α-cristobalite SiO2(101) with 4.9 single silanols per nm², C atom (in C2H5S; bonded to 3 H and C) of the adsorbed product of the step OH* + EtSH → SEt* + H2O, coverage 0.61 per nm²; r2SCAN ΔSCF on r2SCAN+rVV10 geometries (remark: its lab check passed, but had no case like this; the product may have lower forms); C 1s XPS peak position on a binding-energy scale zeroed at the adsorbate-free surface's vacuum level and calibrated with one measured line 290.42 eV